Computed values

manganese metasilicate (MnSiO3) [C2/c], (010) facet, MnO2 termination above Mn, from the bulk band edges
functional: r2SCAN+U
ionization energy: 5.90 eV

In2Ca3P4 [Pnnm], (110) facet, P termination above In, Ca and P, from the bulk band edges
functional: hybrid DFT (HSE06)
ionization energy: 4.69 eV

AlLaBaTe4 [P2_1/m], (011) facet, Te termination above Ba, Te and Te, from the bulk band edges
functional: r2SCAN+rVV10
ionization energy: 4.38 eV

HgGa4Sb4Te [R3m], (01-120) surface, ending in HgGa4Sb4Te over HgGa4Sb4Te, from the bulk band edges
functional: r2SCAN+rVV10
ionization energy: 4.78 eV

phenakite-type FLiBe, (10-11) facet, Be termination above Li, from the bulk band edges
functional: DFT (r2SCAN)
ionization energy: 9.04 eV

VTiO3 [R-3], (01-12) facet, O termination above O and TiV, from the bulk band edges
functional: r2SCAN+U
ionization energy: 3.84 eV

α-Hg3S2Cl2 [I2_13], (100) facet, Hg termination above 2 S, from the bulk band edges
functional: r2SCAN+rVV10
ionization energy: 6.47 eV

ordered AgIn0.5Ga0.5Te2 [I-4], (101) facet, Te termination above In, from the bulk band edges
functional: r2SCAN+rVV10
ionization energy: 5.17 eV

NdNaO2 [I4_1/amd], (001) facet, O termination above NaNd, from the bulk band edges
functional: DFT (r2SCAN)
remark: 4f levels left out
ionization energy: 4.35 eV

Ru2SrBa3O9 [C2/c], (010) facet, half a plane of Ba2Sr2 termination above O, from the bulk band edges
functional: DFT (r2SCAN)
ionization energy: 2.99 eV

CdAg2SiTe4 [I-42m], (001) facet, half a plane of Ag termination above 2 Te, from the bulk band edges
functional: r2SCAN+rVV10
ionization energy: 4.81 eV

InAsO4·H2O [P-1], (010) surface, ending in O over H, from the bulk band edges
functional: hybrid DFT (HSE06)
ionization energy: 8.28 eV

β-copper niobate, (001) facet, O termination above O and O, from the bulk band edges
functional: DFT (r2SCAN)
ionization energy: 6.85 eV

CsBrF [I4/mmm], (101) facet, Cs termination above F, from the bulk band edges
functional: hybrid DFT (HSE06)
ionization energy: 6.24 eV

ordered ZnSe0.5S0.5 [P-4m2], (100) facet, ZnSe termination above ZnS, from the bulk band edges
functional: DFT (r2SCAN)
ionization energy: 6.12 eV

CoCl2·H2O [Pna2_1], (010) facet, Cl termination above Cl and Co, from the bulk band edges
functional: hybrid DFT (HSE06)
ionization energy: 8.47 eV